DFT results

compound & symmetry & system & functional & remark & result \\
\hline
LaAuGe₂ & P2₁/m & - & GGA-PBEsol & doubtful & average DOS within approximately ±0.4 eV of the Fermi level 0.343 states/eV per atom \\
Si₇C(100) surface & I-42m & 12.9 Å film & r2SCAN meta-GGA & doubtful: the gap is so narrow that the bands may be crossed or inverted & calculated energy band gap 0.11 eV \\
V₂Al₃ & - & (100)-oriented film, about 9 Å thick ({310} on the underlying cubic axes), with Sn for the outermost Al & GGA-PBEsol & - & magnetic moment 0.11 μ_B/atom \\
Ta₂Co₅NiAl₄ & I4/mmm & - & TM & - & average DOS within approximately ±0.4 eV of the Fermi level 0.573 states/eV per atom \\